Calculated properties

Calculations on a surface Ru atom (bonded to O and 9 Ru, and to N of the adsorbate; 1.0 Å below the adsorbate-free surface's top heavy atom) beside intact adsorbed SiH2(NEt2)2 on Ru(0001)-p(2×2)-O (θ = 1/4, hcp sites) (surface concentration Γ = 0.57 nm⁻²) with PBEsol ΔSCF on r2SCAN+rVV10 geometries (remark: its lab check passed, but had no case like this; partly dissociated, with a bond stretched by over 18%; at best metastable, as a reacted form is lower; a bond of the surface opens) yield a core-level Ru 3d5/2 binding energy (from the Fermi level, calibrated to one measured line) of 280.16 eV and a core-level Ru 3d5/2 binding-energy shift (relative to the substrate's own line) of 0.17 eV.